Simulation summary

the a-Al₀.₆Hf₀.₄O₁.₇/Si interface was studied in dielectric-dependent PBE0 (remark: a learned potential made the glass; this method failed its lab check), where its theoretical insulator gap equals 6.812 eV.

Within r²SCAN+rVV10, monoclinic Cu₆Sn₅ (001) on a tetragonal K₂PdCl₄ (201) substrate (remark: this method failed a lab check: work of separation) is found to have a work of separation of 0.36 J/m².